First-principles data

According to PBEsol+DMFT at 600 K with U = 4.2 eV, YTi6Cl16 in P-3m1 (u: 4.2, double counting: following, kelvin: 600) has a magnetic ions' share of the states at the poorer edge of the gap by DMFT, taken as 0 if there is no gap or a wide band sets it of 0.0 %.